{"compound": "α-cristobalite SiO2(101) with 4.9 single silanols per nm²", "system": "N atom (in a molecule with no bond to the surface; bonded to H, N and C; accepting an H bond from O) of intact adsorbed tBuNHNH2, coverage 0.61 per nm²", "method": "HSE06 ΔSCF on r2SCAN+rVV10 geometries", "remark": "not checked against measurements", "core-level N 1s binding-energy shift (relative to N bonded to H, N and C in gaseous tBuNHNH2) [eV]": 0.93}
{"compound": "monoclinic hafnium oxide", "system": "complex of a N substitutional on O and a Nb substitutional on Hf, charge 0, on the O site with 4 Hf at 2.14 to 2.25 Å, atom: N with 1 Nb at 1.94 Å and 3 Hf at 2.19 to 2.27 Å, part of the defect", "method": "PBEsol ΔSCF on r2SCAN geometries", "remark": "such values missed their lab check", "N 1s binding energy minus that of nitrogen substituting for oxygen in charge state -1 [eV]": 0.72}
{"compound": "β-Si3N4", "space_group": "P63/m", "system": "Ti on Si's site next to a vacancy of N, charge +3, on the N site with 3 Si at 1.73 Å, atom: N with 2 Si at 1.73 Å and 1 Ti at 1.86 Å, 1.9 Å from the defect", "method": "PBEsol ΔSCF on r2SCAN geometries", "remark": "such values missed their lab check", "N 1s BE shift referenced to the same crystallographic site in the pristine host [eV]": 0.99, "N 1s BE shift referenced to the mean over N sites in the pristine host [eV]": 1.08}
{"compound": "wurtzite aluminum nitride", "system": "complex of a Sc substitutional on Al and interstitial H, charge +1, atom: N with 1 H at 1.03 Å, 3 Al at 1.96 to 1.99 Å and 1 Sc at 2.13 Å, 1.0 Å from the defect", "method": "PBEsol ΔSCF on r2SCAN geometries", "remark": "such values missed their lab check", "N 1s core-level shift relative to the perfect crystal [eV]": 1.99}